Formula; Space group; Case; Method; Index of refraction at 589 nm (excitons included)
Lu2 O2 Se1; P-3m1; on the lattice of Y2O2Se; HSE06+BSE; 2.407
Hf1 O3 Sn1; R3m; -; HSE06+BSE; 2.458
Ca3 O4 Sr1; Pm-3m; +3% biaxial strain in the (001) plane; HSE06+BSE; 2.018
Al1 In2 O6 Sc1; C2/m; -; HSE06+BSE; 2.181
Ge1 Hf1 Mg4 O8; F-43m; -; HSE06+BSE; 1.889
chalcopyrite BeSiN2; I-42d; -1% biaxial strain in the (110) plane; HSE06+BSE; 2.172
Ca2 Hf1 O6 Sn1; C2/m; -; HSE06+BSE; 2.071
Ge1 Lu1 N1 O2; Imma; -; HSE06+BSE; 2.385
Al1 B3 N4; P-4m2; +1.5% uniaxial strain along [110]; G0W0+BSE; 2.154
Mg1 O6 Sc2 Sn1; R3; at 4 GPa; HSE06+BSE; 2.100
Br1 I2 Mg3 P1; Pm; -; HSE06+BSE; 2.365
Li2PbGeS4; I-42m; -; G0W0+BSE; 3.136